Computed values

| Formula | Space group | Case | Functional | Remark | Lowest principal value of the force dipole tensor at defect charge q = 0 (positive when it dilates the crystal) [eV] | P_2 (q = 0), elastic dipole tensor eigenvalue with P_1 ≤ P_2 ≤ P_3 (positive for expansion) [eV] | Elastic dipole tensor, max. principal value (q = 0, > 0 for expansion) [eV] |
|---|---|---|---|---|---|---|---|
| wurtzite GaN | #186 | Mg–Mn defect pair (Mg_Ga–Mn_Ga), most stable configuration of each charge state | DD-r2SCAN | not checked against measurements | -0.6 | 1.9 | 7.9 |